Compound & Symmetry & Method & RI & Linear birefringence & observed \\
\hline
ilmenite-type ZnSiO3 & R-3 & r2SCAN, of the electrons alone, at long wavelengths & 1.881 & 0.025 & ZnSiO3 (amorphous): refractive index = 1.65 (at 589 nm) \\